Calculated properties

crystal; space group; functional; remark; energy of mixing from Li2TaNbO6 and Na2TaNbO6 in the Amm2 structure [meV/atom]
monoclinic NaLiTaNbO6; Cm, monoclinic; DFT (r2SCAN); doubtful: it includes the strain energy of another functional's geometry; 3.880